DFT results

With r2SCAN+rVV10, we obtain for VSnPt2Se6 in Pm, No. 6 (remark: the magnetic order is undecided) a magnetic moment of 0.13 μB per atom. Calculations on Mo2HfO5 in P21/c, No. 14 with DFT (r2SCAN) yield a formation energy from the elements of -2.50 eV/atom. With DFT (r2SCAN), we obtain for TcTe2O6 in I4cm a maximum magnetic moment on an individual atom of 1.35 μ_B, a net magnetization of 0.00 T and a magnetic energy difference ΔE = E_other − EFM (lowest-energy other order) of -384.4 meV per magnetic atom. With DFT (r2SCAN), we obtain for Zr3CsF13 in P-3m1, No. 164 a modulus of rigidity (G) of 22 GPa and a tensile modulus of 58 GPa.